Computed values

Formula, Space group, Method, Density of states within about 0.4 eV of the Fermi energy [states/eV per atom]
Ta6V7, No. 166, HSE06, 0.709
PdCu4Sb, No. 216, rev-vdW-DF2, 0.416